Calculations on a surface W atom (bonded to 10 W, and to F of the adsorbate; 0.3 Å above the adsorbate-free surface's top heavy atom) beside reacted hexafluorobutadiene (split into 3 × F (on W) and C4F3 (on W)) on clean W(110) surface (surface concentration Γ = 0.88 nm⁻²) with r2SCAN+rVV10 (remark: other products may be lower) yield a length of the shortest tungsten–tungsten bond of 2.64 Å, a longest W–W bond length of 3.35 Å and a bond length between surface W and adsorbate F of 1.87 Å.